| Compound | Space group | Functional | Calculated direct gap E_g^dir [eV] | Calculated electronic band gap E_g with SOC included [eV] |
|---|---|---|---|---|
| CuCd2AlTe4 | I-42m | HSE06 | 1.84 | 1.58 |